Simulation summary

formula; symmetry; case; method; result
BiMoN3; Ama2, No. 40; -2% axial strain in the [100] direction; PBEsol+DMFT; "largest persistent d-electron local moment in the paramagnet 0.019 μ_B; maximum equal-time d-shell moment 1.645 μ_B"
ordered Mg0.4Cd0.4Zn0.2Te; Cm, No. 8; -; HSE06; calculated band-gap energy 2.34 eV